Simulation summary

rock-salt MgS (space group #225) (temperature: 300, grain: 20) was studied in Boltzmann equation in PBEsol, where its mean lattice thermal conductivity at 300 K by the Boltzmann equation in PBEsol equals 17.61 W/(m K), its lattice thermal conductivity in its worst direction at 300 K by the Boltzmann equation in PBEsol equals 17.61 W/(m K), its ratio of the best direction's lattice thermal conductivity to the worst's at 300 K by the Boltzmann equation in PBEsol equals 1.00, its mean width of the phonons, as a share of their frequency, at 300 K by the Boltzmann equation in PBEsol equals 1.34 %, its share of the lattice thermal conductivity that is tunnelling between modes at 300 K by the Boltzmann equation in PBEsol equals 1.01 % and its mean lattice thermal conductivity in grains of 20 nm at 300 K by the Boltzmann equation in PBEsol equals 8.02 W/(m K).
SmHfZr4GeNbO16 (space group P2221) (temperature: 300) was studied in Boltzmann equation in PBEsol, where its mean lattice thermal conductivity at 300 K by the Boltzmann equation in PBEsol equals 1.46 W/(m K), its lattice thermal conductivity in its worst direction at 300 K by the Boltzmann equation in PBEsol equals 1.13 W/(m K), its ratio of the best direction's lattice thermal conductivity to the worst's at 300 K by the Boltzmann equation in PBEsol equals 1.70, its mean width of the phonons, as a share of their frequency, at 300 K by the Boltzmann equation in PBEsol equals 4.09 % and its share of the lattice thermal conductivity that is tunnelling between modes at 300 K by the Boltzmann equation in PBEsol equals 54.76 %.
When Cr2O3 (R-3c) is measured, the thermal conductivity is 0.04 W/(cm K) (solid near melting point). Within Boltzmann equation in PBEsol, Cr2O3 (space group R-3c) (temperature: 300, grain: 20) (remark: without scattering by spins) is found to have a mean lattice thermal conductivity at 300 K by the Boltzmann equation in PBEsol of 33.84 W/(m K), a lattice thermal conductivity in its worst direction at 300 K by the Boltzmann equation in PBEsol of 27.84 W/(m K), a ratio of the best direction's lattice thermal conductivity to the worst's at 300 K by the Boltzmann equation in PBEsol of 1.65 and a mean lattice thermal conductivity in grains of 20 nm at 300 K by the Boltzmann equation in PBEsol of 10.34 W/(m K).
Ag2MgGeTe4 (space group #82) (temperature: 300) was studied in Boltzmann equation in PBEsol, where its mean lattice thermal conductivity at 300 K by the Boltzmann equation in PBEsol equals 1.09 W/(m K), its lattice thermal conductivity in its worst direction at 300 K by the Boltzmann equation in PBEsol equals 1.07 W/(m K), its ratio of the best direction's lattice thermal conductivity to the worst's at 300 K by the Boltzmann equation in PBEsol equals 1.03, its mean width of the phonons, as a share of their frequency, at 300 K by the Boltzmann equation in PBEsol equals 3.52 % and its share of the lattice thermal conductivity that is tunnelling between modes at 300 K by the Boltzmann equation in PBEsol equals 6.56 %.
Within Boltzmann equation in PBEsol, HgP2 (space group #33) (temperature: 300) is found to have a mean lattice thermal conductivity at 300 K by the Boltzmann equation in PBEsol of 2.98 W/(m K), a lattice thermal conductivity in its worst direction at 300 K by the Boltzmann equation in PBEsol of 2.21 W/(m K), a ratio of the best direction's lattice thermal conductivity to the worst's at 300 K by the Boltzmann equation in PBEsol of 1.60, a mean width of the phonons, as a share of their frequency, at 300 K by the Boltzmann equation in PBEsol of 1.63 % and a share of the lattice thermal conductivity that is tunnelling between modes at 300 K by the Boltzmann equation in PBEsol of 1.74 %.
Within Boltzmann equation in PBEsol, Cu2SiTe3 (space group #62) (temperature: 300) is found to have a mean lattice thermal conductivity at 300 K by the Boltzmann equation in PBEsol of 1.87 W/(m K), a lattice thermal conductivity in its worst direction at 300 K by the Boltzmann equation in PBEsol of 1.62 W/(m K), a ratio of the best direction's lattice thermal conductivity to the worst's at 300 K by the Boltzmann equation in PBEsol of 1.27, a mean width of the phonons, as a share of their frequency, at 300 K by the Boltzmann equation in PBEsol of 2.68 % and a share of the lattice thermal conductivity that is tunnelling between modes at 300 K by the Boltzmann equation in PBEsol of 6.61 %.
Within Boltzmann equation in PBEsol, Ag2CdSiTe4 (space group #121) (temperature: 300) is found to have a mean lattice thermal conductivity at 300 K by the Boltzmann equation in PBEsol of 1.24 W/(m K), a lattice thermal conductivity in its worst direction at 300 K by the Boltzmann equation in PBEsol of 1.10 W/(m K), a ratio of the best direction's lattice thermal conductivity to the worst's at 300 K by the Boltzmann equation in PBEsol of 1.19, a mean width of the phonons, as a share of their frequency, at 300 K by the Boltzmann equation in PBEsol of 3.96 % and a share of the lattice thermal conductivity that is tunnelling between modes at 300 K by the Boltzmann equation in PBEsol of 6.90 %.
In experiments on LuVO4 (I41/amd), the thermal conductivity is 7.5 W/(m K) (single crystal, along a, undoped, approximate literature average). Within Boltzmann equation in PBEsol, zircon-type LuVO4 (space group I41/amd) (temperature: 300) is found to have a mean lattice thermal conductivity at 300 K by the Boltzmann equation in PBEsol of 6.13 W/(m K), a lattice thermal conductivity in its worst direction at 300 K by the Boltzmann equation in PBEsol of 5.77 W/(m K), a ratio of the best direction's lattice thermal conductivity to the worst's at 300 K by the Boltzmann equation in PBEsol of 1.19, a mean width of the phonons, as a share of their frequency, at 300 K by the Boltzmann equation in PBEsol of 2.60 % and a share of the lattice thermal conductivity that is tunnelling between modes at 300 K by the Boltzmann equation in PBEsol of 6.00 %.
Within Boltzmann equation in PBEsol, CuBe18BSe20 (space group #111) (temperature: 300) is found to have a mean lattice thermal conductivity at 300 K by the Boltzmann equation in PBEsol of 39.09 W/(m K), a lattice thermal conductivity in its worst direction at 300 K by the Boltzmann equation in PBEsol of 26.33 W/(m K), a ratio of the best direction's lattice thermal conductivity to the worst's at 300 K by the Boltzmann equation in PBEsol of 1.73 and a mean width of the phonons, as a share of their frequency, at 300 K by the Boltzmann equation in PBEsol of 0.22 %.
Rb2GaAlSn4 (space group #9) (temperature: 300) was studied in Boltzmann equation in PBEsol, where its mean lattice thermal conductivity at 300 K by the Boltzmann equation in PBEsol equals 0.50 W/(m K), its lattice thermal conductivity in its worst direction at 300 K by the Boltzmann equation in PBEsol equals 0.35 W/(m K), its ratio of the best direction's lattice thermal conductivity to the worst's at 300 K by the Boltzmann equation in PBEsol equals 1.67, its mean width of the phonons, as a share of their frequency, at 300 K by the Boltzmann equation in PBEsol equals 4.69 % and its share of the lattice thermal conductivity that is tunnelling between modes at 300 K by the Boltzmann equation in PBEsol equals 28.44 %.
AgAuGaAlTe4 (space group I-4) (temperature: 300) was studied in Boltzmann equation in PBEsol, where its mean lattice thermal conductivity at 300 K by the Boltzmann equation in PBEsol equals 1.04 W/(m K), its lattice thermal conductivity in its worst direction at 300 K by the Boltzmann equation in PBEsol equals 0.94 W/(m K), its ratio of the best direction's lattice thermal conductivity to the worst's at 300 K by the Boltzmann equation in PBEsol equals 1.16, its mean width of the phonons, as a share of their frequency, at 300 K by the Boltzmann equation in PBEsol equals 4.31 % and its share of the lattice thermal conductivity that is tunnelling between modes at 300 K by the Boltzmann equation in PBEsol equals 8.27 %.
LiVS2 (space group #160) (temperature: 300) was studied in Boltzmann equation in PBEsol, where its mean lattice thermal conductivity at 300 K by the Boltzmann equation in PBEsol equals 12.63 W/(m K), its lattice thermal conductivity in its worst direction at 300 K by the Boltzmann equation in PBEsol equals 3.67 W/(m K), its ratio of the best direction's lattice thermal conductivity to the worst's at 300 K by the Boltzmann equation in PBEsol equals 4.67, its mean width of the phonons, as a share of their frequency, at 300 K by the Boltzmann equation in PBEsol equals 1.38 % and its share of the lattice thermal conductivity that is tunnelling between modes at 300 K by the Boltzmann equation in PBEsol equals 1.53 %.
Within Boltzmann equation in PBEsol, TlPbTa3O7(TeO3)F2 (space group P212121) (temperature: 300) is found to have a mean lattice thermal conductivity at 300 K by the Boltzmann equation in PBEsol of 0.68 W/(m K), a lattice thermal conductivity in its worst direction at 300 K by the Boltzmann equation in PBEsol of 0.61 W/(m K), a ratio of the best direction's lattice thermal conductivity to the worst's at 300 K by the Boltzmann equation in PBEsol of 1.20, a mean width of the phonons, as a share of their frequency, at 300 K by the Boltzmann equation in PBEsol of 5.51 % and a share of the lattice thermal conductivity that is tunnelling between modes at 300 K by the Boltzmann equation in PBEsol of 77.40 %.
Within Boltzmann equation in PBEsol, delafossite CuRhO2 (space group #166) (temperature: 300) is found to have a mean lattice thermal conductivity at 300 K by the Boltzmann equation in PBEsol of 63.14 W/(m K), a lattice thermal conductivity in its worst direction at 300 K by the Boltzmann equation in PBEsol of 60.60 W/(m K), a ratio of the best direction's lattice thermal conductivity to the worst's at 300 K by the Boltzmann equation in PBEsol of 1.06, a mean width of the phonons, as a share of their frequency, at 300 K by the Boltzmann equation in PBEsol of 0.77 % and a share of the lattice thermal conductivity that is tunnelling between modes at 300 K by the Boltzmann equation in PBEsol of 0.14 %.
ZnBeSe2 (space group #160) (temperature: 300) was studied in Boltzmann equation in PBEsol, where its mean lattice thermal conductivity at 300 K by the Boltzmann equation in PBEsol equals 22.94 W/(m K), its lattice thermal conductivity in its worst direction at 300 K by the Boltzmann equation in PBEsol equals 19.24 W/(m K), its ratio of the best direction's lattice thermal conductivity to the worst's at 300 K by the Boltzmann equation in PBEsol equals 1.29, its mean width of the phonons, as a share of their frequency, at 300 K by the Boltzmann equation in PBEsol equals 0.60 % and its share of the lattice thermal conductivity that is tunnelling between modes at 300 K by the Boltzmann equation in PBEsol equals 0.00 %.
HP3-SiS2 (temperature: 300) was studied in Boltzmann equation in PBEsol, where its mean lattice thermal conductivity at 300 K by the Boltzmann equation in PBEsol equals 10.53 W/(m K), its lattice thermal conductivity in its worst direction at 300 K by the Boltzmann equation in PBEsol equals 9.89 W/(m K), its ratio of the best direction's lattice thermal conductivity to the worst's at 300 K by the Boltzmann equation in PBEsol equals 1.19, its mean width of the phonons, as a share of their frequency, at 300 K by the Boltzmann equation in PBEsol equals 0.66 % and its share of the lattice thermal conductivity that is tunnelling between modes at 300 K by the Boltzmann equation in PBEsol equals 1.17 %.